{"formula": "MgZnSSe", "sg": "P3m1", "case": "at 1.5 GPa", "xc": "PBEsol", "unit-cell parameter a [Å]": 3.938, "c-axis length [Å]": 6.533, "density ρ [g/cc]": 3.798, "average nearest-neighbor distance ⟨d_NN⟩ [Å]": 2.400, "d_min(Se–first shell) [Å]": 2.422, "distance from selenium to the furthest atom in its first coordination sphere [Å]": 2.485}